{"compound": "LaAlF₆", "space_group": "C2/m", "method": "HSE06", "theoretical band gap [eV]": 8.47}
{"compound": "hafnium silicate", "space_group": "I4₁/amd", "method": "DD-r2SCANH with spin-orbit coupling", "theoretical band gap [eV]": 8.62, "experiment": "HfSiO4 (amorphous): band gap 6.0 eV"}